Task: estimate the hybrid DFT (HSE06) result for the rubidium potassium indium iodide Rb2KInI4 (space group P2/m).
Answer: frequency of the highest optical mode at Γ in the computed cell 102.7 1/cm

Task: estimate the PET-OMat-S (machine-learned potential) result for Hf2Al (space group I4/mcm).
Answer: frequency of the highest optical mode at Γ in the computed cell 407.3 1/cm

Q: What does AM05 give for zinc-blende beryllium oxide?
A: The frequency of the highest optical mode at Γ in the computed cell is 911.6 1/cm.

Task: estimate the DFT-PBEsol result for rock-salt magnesium telluride.
Answer: frequency of the highest optical mode at Γ in the computed cell 179.2 1/cm

Q: What does hybrid DFT (HSE06) give for Mg5CdS6 (space group Cm)?
A: The frequency of the highest optical mode at Γ in the computed cell is 346.4 1/cm and the enthalpy of mixing ΔH_mix from the F-43m end members CdS and MgS is -0.170 meV atom⁻¹.

Task: estimate the DFT-PBEsol result for the zirconium titanium nickel germanide ZrTiNi2Ge2 (space group R3m).
Answer: frequency of the highest optical mode at Γ in the computed cell 292.2 1/cm

Q: What does hybrid DFT (HSE06) give for the mercury indium telluride HgIn2Te4 (space group P-42m)?
A: The frequency of the highest optical mode at Γ in the computed cell is 177.3 1/cm.

Q: What does MACE-MPA-0 (machine-learned potential) give for the Sr-Ni-Zn compound SrNi2Zn2 (space group Fmmm)?
A: The frequency of the highest optical mode at Γ in the computed cell is 196.8 1/cm.

Q: What does Stillinger-Weber (force field) give for the mercury cadmium telluride HgCd3Te4 (space group Pmm2)?
A: The frequency of the highest optical mode at Γ in the computed cell is 200.3 1/cm.

Q: What does DFT (r2SCAN) give for AgCd2GaSe2S2 (space group Fmm2)?
A: The frequency of the highest optical mode at Γ in the computed cell is 322.3 1/cm and the enthalpy of mixing ΔH_mix from the I-42m end members AgCd2GaS4 and AgCd2GaSe4 is 5.336 meV atom⁻¹.

Task: estimate the r²SCAN+D3(BJ)-ATM result for C6 Mg1 N6 O6 Sr2 (space group R-3).
Answer: frequency of the highest optical mode at Γ in the computed cell 1580 1/cm

Q: What does MEAM (force field) give for the Mn-Fe-Ni compound Mn2FeNi (space group Pmm2)?
A: The frequency of the highest optical mode at Γ in the computed cell is 249.8 1/cm and the enthalpy of mixing ΔH_mix from the Pmmn end members MnFe and MnNi is -17.16 meV atom⁻¹.

Q: What does PET-OMat-S (machine-learned potential) give for the La-Ag compound LaAg4 (space group I4/mmm)?
A: The frequency of the highest optical mode at Γ in the computed cell is 183.9 1/cm.

Q: What does DFT (r2SCAN) give for As2 Ir1 Li1 O6 (space group R3)?
A: The frequency of the highest optical mode at Γ in the computed cell is 687.5 1/cm.

Task: estimate the r²SCAN+D4 result for Br5 Cl1 In2 (space group P1).
Answer: frequency of the highest optical mode at Γ in the computed cell 248.7 1/cm and enthalpy of mixing ΔH_mix from the C2/m end members InCl3 and InBr3 1.510 meV atom⁻¹

Q: What does r²SCAN+D3(BJ) give for the hafnium zirconium sulfide Hf3ZrS8 (space group Pm)?
A: The frequency of the highest optical mode at Γ in the computed cell is 342.1 1/cm and the enthalpy of mixing ΔH_mix from the R-3m end members HfS2 and ZrS2 is 0.566 meV atom⁻¹.